| compound | symmetry | method | calculated bandgap [eV] |
|---|---|---|---|
| IrOsSbTeSeS | P21, #4 | HSE06 | 0.77 |
| La5Au2Bi3Sb2 | P-3m1 | HSE06 | 0.00 |